* sodium mercury telluride (Na16Hg3Te8) (No. 166): r2SCAN+rVV10 bulk elastic modulus 21 GPa
* ordered In0.8Al0.2As (No. 82): DD-r2SCANH with spin-orbit coupling calculated electronic band gap 0.81 eV